Calculated properties

When hexagonal Ta2MnCo3 (P6_3/mmc, No. 194) is calculated with r²SCAN+rVV10, the magnetic moment is 0.00 μB per atom. We ran r²SCAN+rVV10 on monoclinic Ni4RuTa3Te4 (P2/m, No. 10) and found that its shear modulus is 30 GPa and its Young's modulus is 77 GPa.